DFT results

compound; space group; system; method; remark; O 1s core-level shift relative to the same site in the perfect crystal [eV]; O 1s core-level binding energy shift relative to the average over O sites in the perfect crystal [eV]; O 1s BE shift due to initial-state effects, relative to the same lattice site in the pristine bulk [eV]; final-state contribution to the O 1s core-level shift relative to the same site in the perfect crystal [eV]
monoclinic InGaZnO₄; P2/m, monoclinic; defect pair of an interstitial H atom and an interstitial F atom, Ga and Zn ordered in rows, charge 0, atom: O with 1 H at 0.97 Å, 2 Ga at 1.84 to 2.06 Å and 1 F at 2.24 Å, 1.0 Å from the defect; r2SCAN ΔSCF; such values missed their lab check; 1.29; 1.55; 0.54; 0.75